Calculated properties

crystal  symmetry  case  functional  remark  result
methylated amorphous SiO2 with 2.8 Si-CH3/nm² and 1.4 OH/nm² (model of SiOCH)  -  tricarbonyl(2,3-dimethylbutadiene)ruthenium adsorbed on a full inhibitor layer of acetic acid (bound by AcOH + OH* → C2H3O2* + H2O; 0.7 per nm²), 1.45 nm² cell  HSE06-D3(BJ)//r2SCAN+rVV10  not checked against measurements; one patch of a glass that a learned potential made; the slab may have a lower form  molecular adsorption energy (negative if bound) -0.68 eV
elemental silicon (Si)  #227  ordered alloy formed by replacing 1 out of every 2 Si atoms with Ge, neutral SiGe cell of symmetry F-43m  DFT-r2SCAN  -  mean lattice constant a (of the host's cell) 5.546 Å; volume change per Ge atom (from the pure host) 2.4 Å³
amorphous InGaZnO4 of low density (4.75 g/cm³)  -  O atom (bonded to 1 In, 1 Ga and 1 Zn at 1.84 to 2.09 Å), defect-free, quenched sample 3  LAK on r2SCAN geometries  such values missed their lab check; a learned potential made the glass  quadrupole coupling C_Q of ¹⁷O 4.31 MHz
rock-salt MgO with 4 Be for Mg in 16 formula units  -  one quasi-random cell, (001) film at -2% biaxial strain, space group P1, pseudocubic axes a ≤ b  DFT (LDA)  the same calculation in PBEsol on the r2SCAN+rVV10 structure missed its lab check  optical permittivity along a 3.13; optical permittivity along b 3.14; optical permittivity along c 3.16